First-principles data

Q: What does HISS give for a F-on-O substitution in HfZrO4 (hafnium zirconium oxide) (Pc) (on the O site with 1 Hf + 2 Zr neighbours at a mean 2.11 Å, net spin 1 μB at charge 0 and 0 μB at charge -1) (remark: such values missed their lab check)?
A: The vertical absorption energy for exciting an electron from the defect at charge -1 to the conduction band is 1.74 eV.

Q: What does DD-PBE0 on HSE06 geometries give for a C-on-O substitution adjacent to a Si-on-Hf substitution in monoclinic HfO2 (charge -1, spin 1/2, on the O site with 4 Hf at a mean 2.20 Å, about C1 symmetry, nucleus: Hf with 6 O at 2.05 to 2.30 Å and 1 C at 2.51 Å, 2.51 Å from the atom with the most spin) (remark: this charge is never the stable one)?
A: The atomic spin population (Voronoi partitioning) is 0.019 electrons.

Q: What does PBE0-D3(BJ)//ωB97X-D3(BJ) give for the gas-phase protolysis NiCp2 + CH3C(O)OH → Ni(CH3C(O)O)Cp + CpH (remark: the same calculation in ωB97M-V missed its lab check on transition metals' reaction enthalpies)?
A: The 298 K reaction enthalpy is 33.6 kJ mol⁻¹.

Task: estimate the r²SCAN on HSE06 geometries result for a Ca-on-Y substitution adjacent to a Zr-on-Y substitution in cubic Y2O3 (charge -1, spin 1/2, on the Y site with 6 O at a mean 2.28 Å and the Y site with 6 O at a mean 2.28 Å, about C1 symmetry, nucleus: Zr with 6 O at 2.14 to 2.29 Å, part of the defect and with the most spin) (remark: hardly checked against measurements for such a metal; the isotropic part is numerically unsure by about 3 MHz; the isotropic part lacks core polarization; in a test radical the isotropic part was over 25% off the all-electron value).
Answer: ⁹¹Zr isotropic hyperfine coupling constant -18.6 MHz